DFT results

compound & space group & system & theory & calculated bandgap energy [eV] & observed \\
\hline
Sn$_{2}$Si$_{3}$C$_{4}$Ge & R3m & at 1.5 GPa & DFT (LDA) & 0.00 & - \\
CuZn2AlTe4 & I-42m & - & DD-PBE0 & 1.94 & - \\
ZnLi$_{2}$SiS$_{4}$ & Pmn2$_{1}$ & - & DFT-HSE06 & 4.14 & ZnLi2SiS4 (orthorhombic): band gap 3.9 eV \\
intermetallic HfTi$_{4}$Mn & C2/m & -3.6% biaxial strain in the (001) plane & DFT-HSE06 & 0.00 & - \\
AgInSiSe$_{4}$ & I$\bar{4}$ & - & DFT-HSE06 & 2.25 & - \\
double perovskite Sr$_{2}$AlNbO$_{6}$ & - & +1.6% uniaxial strain along [110], other dimensions held & DD-PBE0 & 5.07 & - \\
intermetallic WAg$_{8}$ & I4/mmm & - & DFT-r2SCAN & 0.00 & - \\
SrCoSi$_{6}$ (strontium cobalt silicide) & P4/mmm & on the lattice of SrCoAl6 & DFT-PBEsol & 0.00 & - \\
In3AlP2As2 & Cm & - & GW (G0W0@HSE06) & 1.52 & - \\
Li$_{2}$Ba$_{2}$ZrS$_{5}$ (lithium barium zirconium sulfide) & C2/m & -1% biaxial strain in the (001) plane & WC & 0.78 & - \\
zincblende ZnSe & F$\bar{4}$3m & - & DFT-HSE06 & 2.43 & band gap 2.58 eV (sphalerite, at Γ) \\
B$_{2}$AsP & P3m1 & 3 + 3 superlattice & MN15-L & 1.14 & - \\